{"compound": "LaB2C2", "space_group": "P4/mbm", "system": "+1.5% uniaxial strain along [110], other dimensions held", "method": "vdW-DF-cx", "near-Fermi-level density of states (DOS, window half-width ≈ 0.2 eV) [states/eV per atom]": 0.200}
{"compound": "CrTi4NbN6", "space_group": "P-3m1", "system": "+1% uniaxial strain along [0001]", "method": "DFT (PBEsol)", "spin polarization near the Fermi level [%]": 4.69, "uniaxial tensile stress (negative in compression) [GPa]": 3.599}
{"compound": "Ru3Cu2NiAl6", "space_group": "Cmmm", "method": "DFT (r2SCAN)", "near-Fermi-level density of states (DOS, window half-width ≈ 0.4 eV) [states/eV per atom]": 0.265}
{"compound": "hcp La", "space_group": "P63/mmc", "system": "-2.4% uniaxial strain along [11-20]", "method": "DFT (PBEsol)", "theoretical E_gap [eV]": 0.00, "observed": "unstrained La (phase not stated): band gap = 0 eV (a metal, no gap)"}
{"compound": "HfZrO4", "space_group": "P-4m2", "system": "+2% uniaxial strain along [110]", "method": "DFT (PBEsol)", "theoretical E_gap [eV]": 3.99}
{"compound": "RuRhAl2", "space_group": "P4/mmm", "method": "PET-OMat-S (machine-learned potential)", "Hill shear modulus [GPa]": 106.9, "Hill Young's modulus EH [GPa]": 270.4, "second-order elastic constant C11 [GPa]": 324.0, "second-order elastic constant C12 [GPa]": 121.2, "second-order elastic constant C13 [GPa]": 126.3, "second-order elastic constant C33 [GPa]": 331.8}
{"compound": "BaCaSn2O6", "space_group": "P4/mmm", "method": "MACE-MPA-0 (machine-learned potential)", "remark": "without LO-TO splitting", "highest Γ-point phonon frequency [cm⁻¹]": 746}
{"compound": "W5Mo3", "space_group": "P2", "system": "at 4 GPa", "method": "EAM (force field)", "atomic volume [Å^3/atom]": 15.6}
{"compound": "CsCl-type TiRu", "system": "+2.4% uniaxial strain along [110], other dimensions held", "method": "DFT (r2SCAN)", "remark": "without LO-TO splitting", "highest Γ-point phonon frequency [cm⁻¹]": 224}
{"compound": "Ba3BPO3", "space_group": "P63/mmc", "system": "+2% biaxial strain in the (0001) plane, other dimensions held", "method": "DFT-LDA", "average high-frequency dielectric constant": 5.288, "long-wavelength index of refraction (isotropic average)": 2.300}
{"compound": "Sn4S5Se3", "space_group": "Cm", "system": "-1.5% uniaxial strain along [010]", "method": "PBE+D3(BJ)", "first-shell Sn bond distance (max.) [Å]": 2.712, "mean lateral strain ε_lat [%]": 0.441}
{"compound": "Zn2CdGa2GeO8", "space_group": "Cm", "system": "-1% uniaxial strain along [010]", "method": "PET-MAD-S 1.6 (machine-learned potential)", "atomic volume [Å^3/atom]": 11.1}